DFT results

- 2D heterostructure antimonene/tin monosulfide: r²SCAN+rVV10 with HSE06 band edges (remark: this method failed a lab check: barrier for holes) valence band step from antimonene to SnS -0.245 eV